Calculated properties

Formula, Method, Remark, per-path rate constant for adatom exchange with a surface atom at 25 °C [s⁻¹], per-path rate constant for adatom exchange with a surface atom at 100 °C [s⁻¹], per-path rate constant for adatom exchange with a surface atom at 250 °C [s⁻¹], per-path rate constant for adatom exchange with a surface atom at 400 °C [s⁻¹]
a single Bi adatom on Cu(100), transition-state theory on PBEsol with r2SCAN+rVV10's prefactor, "the same calculation in r2SCAN+rVV10 missed its lab check on barriers; the prefactor is assumed, and may be tenfold off", 8.7e-06, 0.026, 240, 37000